Computed values

Task: estimate the PBEsol result for a (001)-oriented surface of orthorhombic AgW2 (Fmmm) (20.8 Å thick).
Answer: electron work function 5.77 eV